Calculated properties

BaCuZrO$_4$ in I4mm, #107 / DFT (PBEsol) (remark: doubtful) / D(E) averaged from about 0.2 eV below to about 0.2 eV above E$_F$: 0.102 states/eV per atom
PtCoCuAl in P4mm, #99, at the lattice parameters of TiCoCuAl / DFT (PBE) / D(E) averaged from about 0.2 eV below to about 0.2 eV above E$_F$: 0.841 states/eV per atom / Fermi velocity averaged over the Fermi surface: 2.753 10⁵ m/s / spin polarization ratio near the Fermi energy: -50.62 % / maximum local spin moment: 1.055 Bohr magnetons / intraband plasma frequency ω$_p$ (isotropic average): 4.744 eV / intraband plasma energy for polarisation parallel to the basal plane: 4.830 eV
B2 NiAl in Pm$\bar{3}$m, #221 / WC / D(E) averaged from about 0.2 eV below to about 0.2 eV above E$_F$: 0.425 states/eV per atom / Fermi velocity averaged over the Fermi surface: 7.244 10⁵ m/s
Ti$_3$Nb$_2$N$_5$ in R$\bar{3}$m, #166, 3 GPa / DFT-LDA / D(E) averaged from about 0.2 eV below to about 0.2 eV above E$_F$: 0.406 states/eV per atom